At the ωB97X-D3(BJ) level, gaseous GaCl2(hmds)⁻ (doublet, anion of: (bis(trimethylsilyl)amido)dichlorogallium) shows a Hirshfeld partial charge on gallium of 0.24 e, a minimum Hirshfeld charge on a single Cl atom of -0.35 e, a maximum Hirshfeld partial charge among the Cl atoms of -0.33 e, a Hirshfeld charge of the N(SiMe₃)₂ ligand of -0.57 e, a Hirshfeld spin population on the Ga atom of 0.65 and a lowest Hirshfeld spin population on a single Cl atom of 0.09.